Calculated properties

Sr₂NiO₃I (space group P4/nmm) by r²SCAN+rVV10 -> electronic density of states near the Fermi level (within about 0.4 eV) 0.408 states/eV per atom, spin polarization ratio near the Fermi energy 33.30 %, highest spin magnetic moment among all atomic sites 0.973 Bohr magnetons
SrY₂F₈ (space group P4/mmm) by mBEEF -> volume 15.7 Å^3/atom
HgTl4P4Te (space group R3m) by r2SCAN -> calculated bandgap energy 0.00 eV
ordered Mg₀.₂₅Zn₀.₇₅Se (space group Cm) by vdW-DF (remark: doubtful: it includes the strain energy of another functional's geometry) -> ΔE_f -0.92 eV atom⁻¹
Mn₂TiS₄ (space group Cm), +0.8% biaxial strain parallel to (001) by r2SCAN -> volume 18.8 Å^3/atom
Mg₂LaAu₂Ga₂ (space group R3̄m) by r2SCAN -> mass density 8.009 g/cm^3, average nearest-neighbor distance 2.742 Å, a 4.422 Å, unit-cell parameter c 26.48 Å, average nearest-neighbor distance at the 14-coordinate La site 3.411 Å
neon (space group Im3̄m), +2% biaxial strain parallel to (001) by HSE06+D3 -> calculated bandgap energy 14.69 eV; vs expt.: unstrained Ne (solid, Fm-3m): band gap 21.3 eV
TiGeO4 (space group I-4), +1.5% biaxial strain in the (001) plane, other dimensions held by PBEsol -> CBM effective mass 2.38 m0